α-HgI2 in P42/nmc, two-dimensional crystal, 5-layer slab by LDA => E_vac − E_CBM 5.02 eV
SnCdO3 in Pnma, (001) surface, slab thickness = 11.0 Å by PBEsol => E_vac − E_CBM 5.91 eV
KNbS2 in P63/mmc, (11-20) surface, 8.5 Å film by PBE => E_vac − E_CBM 2.21 eV
Cs2SeBr6 in Fm-3m, (111) surface, slab thickness = 18.5 Å by LDA => E_vac − E_CBM 4.53 eV
BaTe, slab cut parallel to the (110) plane, approx. thickness 10 Å, Cd instead of the outermost Ba by PBE0@PBE => E_vac − E_CBM 5.01 eV
GeTe in Pnma, (001) surface, 6.4 Å film by PBE => E_vac − E_CBM 4.13 eV [experiment: GeTe (R3m): electron affinity 4.2 eV (2e+20 carriers per cm³, from Al-Al2O3-GeTe junction, tunnelling)]
InSc3YN5 in I4mm, (110) surface, slab thickness = 6.9 Å by LDA => E_vac − E_CBM 3.04 eV
GaAgO2 in P3m1, (11-20) surface, slab thickness = 6.2 Å by PBE => E_vac − E_CBM 5.10 eV
CuPt-ordered InGaSb2 in R3m, (11-20) surface, 6.7 Å film by PBE => E_vac − E_CBM 4.53 eV
pyrite-type CdS2, (001) surface, slab thickness = 9.4 Å by PBEsol => E_vac − E_CBM 3.96 eV
wurtzite MgSe in P63mc, (11-20) surface, 8.4 Å film by r2SCAN => E_vac − E_CBM 3.14 eV
BiSb3Te6 in Cm, two-dimensional crystal, 2-layer slab by PBE+D3 => E_vac − E_CBM 4.31 eV
YBe2N2Br in P-6m2, (11-20) surface, slab thickness = 9.4 Å by PBE (remark: doubtful: the cells may differ in a second way, such as a distortion that only some of them made, so their differences needn't come from the stated change) => E_vac − E_CBM 2.60 eV
rutile HfO2 in P42/mnm, (001) surface, 8.0 Å film by RPBE => E_vac − E_CBM 1.40 eV [experiment: HfO2 (phase not stated): electron affinity 2.5 eV]
Li2O in Fm-3m, (110) surface, slab thickness = 4.9 Å by PBE => E_vac − E_CBM 1.74 eV
Cd5S3Se2 in R3m, (11-20) surface, slab thickness = 6.4 Å by MS2 => E_vac − E_CBM 4.06 eV
BaFe2P2O8 in P-1, (100) surface, 8.1 Å film by r2SCAN => E_vac − E_CBM 3.67 eV
open-framework Si (Si24) in Cmcm, (001) surface, 19.0 Å film, hydrogen-capped by HSE06 => E_vac − E_CBM 3.60 eV
Re3Se4Cl in P-1, sheet, 1 layer by optB88-vdW => E_vac − E_CBM 5.22 eV
rhombohedral In2O3, (0001) surface, slab thickness = 9.8 Å by PBE+D3(BJ) => E_vac − E_CBM 5.17 eV [experiment: In2O3 (Ia-3): electron affinity 4.5 eV]
cubic BAs in F-43m, (110) surface, slab thickness = 8.5 Å by RPBE => E_vac − E_CBM 4.59 eV
BiSb in R3m, (11-20) surface, 11.0 Å film by LDA => E_vac − E_CBM 4.53 eV
CrCl3, titanium incorporated on the chromium sublattice in a sheet, 1 out of 8 by PBE => E_vac − E_CBM 5.12 eV
AlBN2 in P3m1, (11-20) surface, slab thickness = 7.1 Å by PBE => E_vac − E_CBM 2.89 eV